Calculated properties

## Al5P4As (I-4m2), S substituting for P (site 1 of 2), 1 in 12
DFT-PBEsol results
computed maximum gap around the Fermi energy: 1.373 eV
computed energy gap between occupied and unoccupied states: 0.000 eV

## zinc-blende CdTe (F-43m)
DFT-PBE results
computed maximum gap around the Fermi energy: 0.582 eV
computed energy gap between occupied and unoccupied states: 0.582 eV
experimental value: band gap = 1.5 eV (bulk)

## In3GaS4 (P3m1)
revPBE+D3(BJ) results
computed maximum gap around the Fermi energy: 0.994 eV
computed energy gap between occupied and unoccupied states: 0.994 eV

## In8Se5S3 (Pm), neutral S_{Se} defect (site 1 of 5), 32-atom supercell
optB88-vdW results
computed maximum gap around the Fermi energy: 0.414 eV
computed energy gap between occupied and unoccupied states: 0.414 eV